[HSE06] CuRh5 (101) surface (space group P4/mmm, no. 123), 5.2 Å thick: calculated band gap = 0.0 eV
[PBEsol] AgBa2Cu (11-20) surface (space group R3m, no. 160), 4.6 Å thick: calculated band gap = 0.0 eV